DFT results

Crystal & Case & Theory & Remark & Result \\
\hline
As-vacancy defect close to the Al$_2$O$_3$-on-GaAs(001) interface (GaAs termination: Ga) & depth 4.7 Å into GaAs from interface 1 (top cation-terminated GaAs(001)/Al$_2$O$_3$ interface), bonded to 4 Ga & DFT-HSE06 & one site in one model; one charge is only metastable; this method missed its lab check & vertical charge transition level above the GaAs VBM (charge +2 → +1) 0.49 eV; structural relaxation energy after vertical charging, q = +2 to q = +1 0.76 eV; mass-weighted displacement ΔQ between charge states +2 and +1 13.4 amu^½ Å \\
near-interfacial arsenic vacancy in the HfO$_2$/GaAs(110) system & 7.1 Å deep in GaAs, measured from interface 1 (upper (110) face of GaAs against HfO$_2$), 4 Ga neighbours & DFT-HSE06 & one site in one model; one charge is only metastable; the defect moves or rebonds away from this site; this method missed its lab check; includes rebonding & vertical charge transition level above the GaAs VBM (charge -1 → -2) 1.61 eV; structural relaxation energy after vertical charging, q = -1 to q = -2 0.30 eV; vertical charge transition level above the GaAs VBM (charge -2 → -1) 0.49 eV; structural relaxation energy after vertical charging, q = -2 to q = -1 0.83 eV; mass-weighted displacement ΔQ between charge states -1 and -2 18.5 amu^½ Å \\